DFT results

## In2GaSb2Bi (Imm2), uniaxial [001] strain of -4.5%
DFT-LDA results
atomic volume: 32.7 A^3/atom

## GaAl6P7 (Cm), ε_biax = -2% in the (010) plane
r²SCAN results
directionally averaged hole effective mass (harmonic mean): 0.377 mₑ
elastic strain energy: 9.951 meV/atom
average in-plane stress (tensile positive): -3.916 GPa